Simulation summary

## Rb2PbSe2O8 in R-3m
WC results
cell volume per atom: 16.3 Å3/atom